B2* → 2 B* on Rh(211) by harmonic transition-state theory on r2SCAN+rVV10//rev-vdW-DF2 (remark: the same calculation in rev-vdW-DF2 missed its lab check on barriers; the slab's lower magnetic state isn't used) → log10 k_f(200 °C) in s⁻¹ 8.2, log10 k_f(300 °C) in s⁻¹ 9.0, log10 k_f(400 °C) in s⁻¹ 9.6, base-10 logarithm of the per-site reverse rate constant in s⁻¹ at 300 °C and unit coverages -3.1
dissociation of adsorbed CH3NH into adsorbed CH3N and adsorbed H on the Si-terminated (021) surface of C49-TiSi2 (indexed with a < c < b) by harmonic transition-state theory on r2SCAN+rVV10//rev-vdW-DF2 (remark: the same calculation in rev-vdW-DF2 missed its lab check on barriers) → log10 k_f(200 °C) in s⁻¹ 1.6, log10 k_f(300 °C) in s⁻¹ 3.6, log10 k_f(400 °C) in s⁻¹ 5.1, base-10 logarithm of the per-site reverse rate constant in s⁻¹ at 300 °C and unit coverages 3.4
dissociation step *Ir(CH2CHCH2)(CH2CCH2) → *Ir(CH2CHCH2) + *CH2CCH2 on the (111) facet of Ir by harmonic transition-state theory on rev-vdW-DF2 (remark: this method missed its lab check on barriers) → log10 k_f(200 °C) in s⁻¹ 9.9, log10 k_f(300 °C) in s⁻¹ 10.6, log10 k_f(400 °C) in s⁻¹ 11.0, base-10 logarithm of the per-site reverse rate constant in s⁻¹ at 300 °C and unit coverages 10.0
cleavage of chlorine from surface-bound WCl2, with WCl and Cl both staying adsorbed, on tetragonal WSi2(112) terminated by silicon by harmonic transition-state theory on RPBE//rev-vdW-DF2 → log10 k_f(200 °C) in s⁻¹ 12.8, log10 k_f(300 °C) in s⁻¹ 12.7, log10 k_f(400 °C) in s⁻¹ 12.7, base-10 logarithm of the per-site reverse rate constant in s⁻¹ at 300 °C and unit coverages 7.6
reaction Ti(N(CH3)2)2* + H* → Ti(N(CH3)2)* + HN(CH3)2* on Al-terminated γ-TiAl(110) by harmonic transition-state theory on RPBE//rev-vdW-DF2 (remark: may include the slab's own magnetism; the saddle is only one stage's, and another may be higher; DFT didn't follow the whole path) → log10 of the forward rate constant in site⁻¹ s⁻¹ at 200 °C and unit coverages -1.9, log10 of the forward rate constant in site⁻¹ s⁻¹ at 300 °C and unit coverages 0.9, log10 of the forward rate constant in site⁻¹ s⁻¹ at 400 °C and unit coverages 2.8
reaction Al(acac)(CH3)2* → Al(CH3)2* + acac* on Ru(10-15), acac: acetylacetonate by harmonic transition-state theory on r2SCAN+rVV10//rev-vdW-DF2 (remark: the same calculation in rev-vdW-DF2 missed its lab check on barriers; only an estimate, as no saddle converged; further bonds break past the saddle) → log10 k_f(200 °C) in s⁻¹ 10.5, log10 k_f(300 °C) in s⁻¹ 11.1, log10 k_f(400 °C) in s⁻¹ 11.6, base-10 logarithm of the per-site reverse rate constant in s⁻¹ at 300 °C and unit coverages 8.2, log10 of the fraction of gas-phase collisions with the surface that lead to reaction at 300 °C 0.0
reaction CH2CH(a) → CH2C(a) + H(a) on IrSi(011), Si termination, b < a < c axis convention by harmonic transition-state theory on RPBE//rev-vdW-DF2 → log10 k_f(200 °C) in s⁻¹ -1.0, log10 k_f(300 °C) in s⁻¹ 1.6, log10 k_f(400 °C) in s⁻¹ 3.4, base-10 logarithm of the per-site reverse rate constant in s⁻¹ at 300 °C and unit coverages 4.2
decomposition of surface-bound Al(C2H5)2Cl to surface-bound Al(C2H5)Cl and C2H5 on aluminum-terminated RuAl(100) by harmonic transition-state theory on optB88-vdW//rev-vdW-DF2 (remark: the same calculation in rev-vdW-DF2 missed its lab check on barriers; the saddle has no imaginary mode on a rigid slab) → log10 k_f(200 °C) in s⁻¹ 5.9, log10 k_f(300 °C) in s⁻¹ 7.2, log10 k_f(400 °C) in s⁻¹ 8.0, base-10 logarithm of the per-site reverse rate constant in s⁻¹ at 300 °C and unit coverages 8.9, log10 of the fraction of gas-phase collisions with the surface that lead to reaction at 300 °C 0.0
the reaction SiCl3N(C(CH3)(NCH3))(CH3)* → Me-amd* + SiCl3* on Ni/Si-terminated NiSi(111), Me-amd: N,N'-dimethylacetamidinate by harmonic transition-state theory on rev-vdW-DF2 (remark: this method missed its lab check on barriers; a lower, chelated state may have been missed; only an estimate, as no saddle converged) → log10 k_f(200 °C) in s⁻¹ 6.3, log10 k_f(300 °C) in s⁻¹ 7.6, log10 k_f(400 °C) in s⁻¹ 8.5
reaction Ti(N(CH3)2)2Cl* → Ti(N(CH3)2)2* + Cl* on Al-terminated Al3Ti(110) by harmonic transition-state theory on optB88-vdW//rev-vdW-DF2 (remark: the same calculation in rev-vdW-DF2 missed its lab check on barriers) → log10 k_f(200 °C) in s⁻¹ 8.0, log10 k_f(300 °C) in s⁻¹ 8.8, log10 k_f(400 °C) in s⁻¹ 9.5, base-10 logarithm of the per-site reverse rate constant in s⁻¹ at 300 °C and unit coverages 11.8
dissociation step *CH3N(C)CH2CCH → *CH3N(C)CH2C + *CH on the (111) facet of Ni by harmonic transition-state theory on RPBE//rev-vdW-DF2 → log10 k_f(200 °C) in s⁻¹ 0.5, log10 k_f(300 °C) in s⁻¹ 2.6, log10 k_f(400 °C) in s⁻¹ 4.2, base-10 logarithm of the per-site reverse rate constant in s⁻¹ at 300 °C and unit coverages 5.9
the reaction SiH4* + F* → SiH3* + HF* on Mo(110) precovered with 7.1 F per nm², 1.12 nm² cell by harmonic transition-state theory on r2SCAN+rVV10//rev-vdW-DF2 (remark: the same calculation in rev-vdW-DF2 missed its lab check on clean surfaces' barriers; the layer rearranges into a higher form than its reference, and a lower one may exist; an adsorbed state may be short-lived; it may split as it lands; only an estimate, as no saddle converged) → log10 of the forward rate constant in site⁻¹ s⁻¹ at 200 °C and unit coverages -3.4, log10 of the forward rate constant in site⁻¹ s⁻¹ at 300 °C and unit coverages -0.4, log10 of the forward rate constant in site⁻¹ s⁻¹ at 400 °C and unit coverages 1.7
Al(CH3)3Cl* → Al(CH3)3* + Cl* on Al/Co-terminated CoAl(110) by harmonic transition-state theory on RPBE//rev-vdW-DF2 (remark: the barrier may be too low, as DFT didn't follow the whole path) → log10 k_f(200 °C) in s⁻¹ 11.6, log10 k_f(300 °C) in s⁻¹ 11.8, log10 k_f(400 °C) in s⁻¹ 12.0, base-10 logarithm of the per-site reverse rate constant in s⁻¹ at 300 °C and unit coverages 10.9
the reaction SiH2I* → SiH2* + I* on Si-terminated tetragonal MoSi2(112) by harmonic transition-state theory on optB88-vdW//rev-vdW-DF2 (remark: the same calculation in rev-vdW-DF2 missed its lab check on barriers) → log10 k_f(200 °C) in s⁻¹ 8.1, log10 k_f(300 °C) in s⁻¹ 8.8, log10 k_f(400 °C) in s⁻¹ 9.3, base-10 logarithm of the per-site reverse rate constant in s⁻¹ at 300 °C and unit coverages 5.2
the reaction Cu(C2H5)* → Cu* + C2H5* on Al-terminated θ-CuAl2(001) by harmonic transition-state theory on r2SCAN+rVV10//rev-vdW-DF2 (remark: the same calculation in rev-vdW-DF2 missed its lab check on barriers) → log10 k_f(200 °C) in s⁻¹ 7.1, log10 k_f(300 °C) in s⁻¹ 8.0, log10 k_f(400 °C) in s⁻¹ 8.6
reaction CH3C(C)C(CH2)CH3* → CH3C(C)C(CH)CH3* + H* on Ru/Si-terminated CsCl-type RuSi(110) by harmonic transition-state theory on optB88-vdW//rev-vdW-DF2 (remark: the same calculation in rev-vdW-DF2 missed its lab check on barriers) → log10 k_f(200 °C) in s⁻¹ 5.4, log10 k_f(300 °C) in s⁻¹ 6.8, log10 k_f(400 °C) in s⁻¹ 7.9, base-10 logarithm of the per-site reverse rate constant in s⁻¹ at 300 °C and unit coverages 9.7
formation of Al(N(CH3)2)* and F* from Al(N(CH3)2)F* on the IrAl(110) surface terminated by aluminum and iridium by harmonic transition-state theory on r2SCAN+rVV10//rev-vdW-DF2 (remark: the same calculation in rev-vdW-DF2 missed its lab check on barriers) → log10 k_f(200 °C) in s⁻¹ -1.0, log10 k_f(300 °C) in s⁻¹ 1.6, log10 k_f(400 °C) in s⁻¹ 3.5, base-10 logarithm of the per-site reverse rate constant in s⁻¹ at 300 °C and unit coverages 11.3
CN* → C* + N* on the Al-terminated (110) surface of Al3Ta by harmonic transition-state theory on optB88-vdW//rev-vdW-DF2 (remark: the same calculation in rev-vdW-DF2 missed its lab check on barriers) → log10 k_f(200 °C) in s⁻¹ -0.9, log10 k_f(300 °C) in s⁻¹ 1.5, log10 k_f(400 °C) in s⁻¹ 3.2, base-10 logarithm of the per-site reverse rate constant in s⁻¹ at 300 °C and unit coverages 3.1
dissociation of adsorbed AlHCl2 into adsorbed AlCl2 and H on W(110) by harmonic transition-state theory on r2SCAN+rVV10//rev-vdW-DF2 (remark: the same calculation in rev-vdW-DF2 missed its lab check on barriers) → log10 k_f(200 °C) in s⁻¹ 11.7, log10 k_f(300 °C) in s⁻¹ 11.9, log10 k_f(400 °C) in s⁻¹ 12.1, log10 of the fraction of gas-phase collisions with the surface that lead to reaction at 300 °C 0.0
*MoNF + *H → *MoN + *HF over Mo/N-terminated β-phase Mo2N(001) by harmonic transition-state theory on optB88-vdW//rev-vdW-DF2 (remark: the same calculation in rev-vdW-DF2 missed its lab check on barriers; the saddle is only one stage's, and another may be higher; DFT didn't follow the whole path) → log10 of the forward rate constant in site⁻¹ s⁻¹ at 200 °C and unit coverages -10.5, log10 of the forward rate constant in site⁻¹ s⁻¹ at 300 °C and unit coverages -6.3, log10 of the forward rate constant in site⁻¹ s⁻¹ at 400 °C and unit coverages -3.4, base-10 logarithm of the per-site reverse rate constant in s⁻¹ at 300 °C and unit coverages 12.5
surface decomposition of SiH2I* to SiHI* + H* on the Si termination of CoSi2(111) by harmonic transition-state theory on RPBE//rev-vdW-DF2 → log10 k_f(200 °C) in s⁻¹ 11.0, log10 k_f(300 °C) in s⁻¹ 11.3, log10 k_f(400 °C) in s⁻¹ 11.5, base-10 logarithm of the per-site reverse rate constant in s⁻¹ at 300 °C and unit coverages 8.1
the reaction (CH3)3CN* → CH3C(CH2)(CH3)N* + H* on N-terminated ε-TaN(10-11) by harmonic transition-state theory on RPBE//rev-vdW-DF2 → log10 k_f(200 °C) in s⁻¹ 0.3, log10 k_f(300 °C) in s⁻¹ 2.4, log10 k_f(400 °C) in s⁻¹ 3.8, base-10 logarithm of the per-site reverse rate constant in s⁻¹ at 300 °C and unit coverages -0.5
Al(C2H5)3Cl* → Al(C2H5)3* + Cl* on Al/Rh-terminated RhAl(110) by harmonic transition-state theory on r2SCAN+rVV10//rev-vdW-DF2 (remark: the same calculation in rev-vdW-DF2 missed its lab check on barriers; the barrier may be too low, as DFT didn't follow the whole path) → log10 k_f(200 °C) in s⁻¹ 9.7, log10 k_f(300 °C) in s⁻¹ 10.3, log10 k_f(400 °C) in s⁻¹ 10.7, base-10 logarithm of the per-site reverse rate constant in s⁻¹ at 300 °C and unit coverages 4.5
the reaction SiCl2N(CH3)2* → N(CH3)2* + SiCl2* on Si-terminated TiSi(210) (axes b < c < a) by harmonic transition-state theory on r2SCAN+rVV10//rev-vdW-DF2 (remark: the same calculation in rev-vdW-DF2 missed its lab check on barriers) → log10 k_f(200 °C) in s⁻¹ 4.8, log10 k_f(300 °C) in s⁻¹ 6.4, log10 k_f(400 °C) in s⁻¹ 7.5, base-10 logarithm of the per-site reverse rate constant in s⁻¹ at 300 °C and unit coverages 10.1
dissociation of adsorbed CoHCl into adsorbed CoCl and H on Co(0001) by harmonic transition-state theory on RPBE//rev-vdW-DF2 → log10 k_f(200 °C) in s⁻¹ 11.5, log10 k_f(300 °C) in s⁻¹ 11.8, log10 k_f(400 °C) in s⁻¹ 12.1, base-10 logarithm of the per-site reverse rate constant in s⁻¹ at 300 °C and unit coverages 8.8
RhCl3(a) + SiH3(a) → RhCl2(a) + SiH3Cl(a) step at the silicon-terminated (011) plane of the MnP-type phase of RhSi (indexed with b < a < c) by harmonic transition-state theory on optB88-vdW//rev-vdW-DF2 (remark: the same calculation in rev-vdW-DF2 missed its lab check on barriers; further bonds break past the saddle) → log10 of the forward rate constant in site⁻¹ s⁻¹ at 200 °C and unit coverages 10.3, log10 of the forward rate constant in site⁻¹ s⁻¹ at 300 °C and unit coverages 11.0, log10 of the forward rate constant in site⁻¹ s⁻¹ at 400 °C and unit coverages 11.4, base-10 logarithm of the per-site reverse rate constant in s⁻¹ at 300 °C and unit coverages 13.1
reaction Al(CH3CH(CH2)CH3)(N(CH3)2)* → Al(CH3CH(CH2)CH3)* + N(CH3)2* on Al/Sc-terminated Al3Sc(111) by harmonic transition-state theory on r2SCAN+rVV10//rev-vdW-DF2 (remark: the same calculation in rev-vdW-DF2 missed its lab check on barriers) → log10 k_f(200 °C) in s⁻¹ 5.5, log10 k_f(300 °C) in s⁻¹ 6.9, log10 k_f(400 °C) in s⁻¹ 7.8, base-10 logarithm of the per-site reverse rate constant in s⁻¹ at 300 °C and unit coverages 9.3
surface decomposition of CH3CCH2* to CH2CCH2* + H* on the Si termination of NiSi2(111) by harmonic transition-state theory on r2SCAN+rVV10//rev-vdW-DF2 (remark: the same calculation in rev-vdW-DF2 missed its lab check on barriers) → log10 k_f(200 °C) in s⁻¹ 2.5, log10 k_f(300 °C) in s⁻¹ 4.0, log10 k_f(400 °C) in s⁻¹ 5.2, base-10 logarithm of the per-site reverse rate constant in s⁻¹ at 300 °C and unit coverages 3.4
the reaction SiH3Cl* → SiH2Cl* + H* on Si-terminated TaSi2(10-12) by harmonic transition-state theory on optB88-vdW//rev-vdW-DF2 (remark: the same calculation in rev-vdW-DF2 missed its lab check on barriers; it probably has a faster way to split) → log10 k_f(200 °C) in s⁻¹ 13.0, log10 k_f(300 °C) in s⁻¹ 13.0, log10 k_f(400 °C) in s⁻¹ 13.1, base-10 logarithm of the per-site reverse rate constant in s⁻¹ at 300 °C and unit coverages 10.2, log10 of the fraction of gas-phase collisions with the surface that lead to reaction at 300 °C 0.0